Calculated properties

NbCr (110) (space group Pm-3m, #221), film 6.5 angstroms in thickness; DFT (LDA) (remark: doubtful: it includes the strain energy of another functional's geometry); E_surf: 3.20 J/m^2
ZrRhAs (110) (space group F-43m, #216), film 8.5 angstroms in thickness; DFT-HSE06; calculated electronic band gap: 0.59 eV